DFT results

r²SCAN+rVV10 run on C4H6B12Cs2I12N2 [C2/m] finished: effective mass of electrons = 0.61 mₑ
DFT-r2SCAN run on Pd3V2 [I4/mmm] finished: shortest V–Pd distance = 2.67 Å
r²SCAN+rVV10 shifted to the HSE06 gap run on C14H19NO2 [P21] finished: photon energy at which the direct absorption coefficient reaches 1 μm⁻¹ = 4.54 eV, calculated onset energy in excess of the band gap Eg = 0.04 eV, photon energy at which the direct absorption coefficient reaches 10 μm⁻¹ = 4.81 eV, α_direct at λ = 589 nm = 0.00 per μm, ideal solar cell efficiency for a 0.5 μm thick absorber with direct absorption only = 0.0 %
DFT-HSE06 run on SrIn2TiF8 [P2/m] finished: calculated energy band gap = 2.0 eV
DFT-r2SCAN run on AcBiHLi [P3m1] finished: effective mass of electrons = 0.33 mₑ
DFT-r2SCAN run on BaSrPd4 [F-43m] finished: real part of the relative permittivity at 633 nm = 5.8, imaginary part of the relative permittivity at 633 nm = 22
r²SCAN+rVV10 run on AgHgI2 [P-1] finished: ΔHf = -0.3 eV per atom
DFT-HSE06 run on Fe3Li5Mn2O10 [P-1] finished: calculated minimum vertical gap between the valence and conduction bands = 2.69 eV
DFT-r2SCAN run on NbNi4Ag [F-43m] finished: mean Bader charge on niobium atoms = 1.38 e, mean Bader charge on nickel atoms = -0.29 e, mean Bader charge on silver atoms = -0.23 e
r²SCAN+rVV10 shifted to the HSE06 gap run on NpPu2Te6Tl3 [C2/m] finished: calculated onset energy in excess of the band gap Eg = 0.18 eV, photon energy at which the direct absorption coefficient reaches 10 μm⁻¹ = 2.63 eV, α_direct at λ = 589 nm = 3.9 per μm, ideal solar cell efficiency for a 0.5 μm thick absorber with direct absorption only = 26.9 %
DFT-HSE06 run on BaO4SrTi [I4mm] finished: calculated energy band gap = 3.4 eV
GW (G₀W₀@r²SCAN) run on rhombohedral bismuth iron oxide [R3c] finished: calculated minimum vertical gap between the valence and conduction bands = 2.92 eV, quasiparticle residue at the top of the valence band = 0.72, renormalisation factor Z at the conduction-band minimum = 0.64
DFT-r2SCAN run on C2In2TaTi3 [P3m1] finished: elastic stiffness C11 = 311 GPa, elastic stiffness C12 = 72.1 GPa, elastic stiffness C13 = 81.0 GPa, elastic stiffness C33 = 272 GPa, elastic stiffness C44 = 103 GPa, elastic stiffness C14 = -3.5 GPa
DFT-r2SCAN run on Ni8Pt2Zn [C2/m] finished: size of the spin moment per platinum atom with spin-orbit interaction included = 0.29 μB, total spin magnetic moment with spin-orbit coupling = 5.74 μB per formula unit
r²SCAN+rVV10 run on C12H11BrN2O [P-1] finished: mean atomic volume = 10 Å³ per atom
DFT-r2SCAN run on S4Ti3 [P6_3/m] finished: reflectance trough wavelength = 550 nm, R_min at the reflectivity dip = 33 %